HSE06 run on Zn2CdSSe2 (I-4m2), (1 0 0) facet, 8.0 Å slab finished: CBM depth below vacuum = 3.7 eV
PBEsol+D3(BJ) run on Bi2CaS4 (R-3m), 2D slab, 2-layer stack finished: CBM depth below vacuum = 4.9 eV
PBEsol run on HfMgAs2 (R3m), (11-20) facet, 3.8 Å slab finished: CBM depth below vacuum = 4.5 eV
mBEEF run on ZrSeTe (P6_3mc), 2D slab, 2-layer stack finished: CBM depth below vacuum = 5.1 eV
HSE06 run on TaInO3 (C2/m), (0 1 0) facet, 8.3 Å slab finished: CBM depth below vacuum = 2.6 eV
HSE06 run on KCs4H5, slab model of the (11-20) surface, about 9 Å thick, orientation given in the ordered crystal's axes, with lithium in place of the outermost cesium finished: CBM depth below vacuum = 0.8 eV
HSEsol run on TaNaOCl4, 2D slab finished: CBM depth below vacuum = 4.8 eV
LDA run on Cs2MgCl4 (I4/mmm), (100) surface, 5.1 Å film finished: CBM depth below vacuum = 1.2 eV
LDA run on SiTe (Cmc21), sheet, 2 layers finished: CBM depth below vacuum = 4.2 eV
HSEsol+SOC run on HBiSe2O6 (Cc), 2D slab, 3-layer stack (remark: doubtful) finished: CBM depth below vacuum = 2.8 eV
LDA run on In2Cs2As2S, slab model of the (110) surface, ca. 12 Å thick, in the ordered crystal's own setting finished: CBM depth below vacuum = 2.3 eV
BEEF-vdW run on SnAg2RaSe4 (I222), (0 1 0) facet, 11.3 Å slab finished: CBM depth below vacuum = 4.4 eV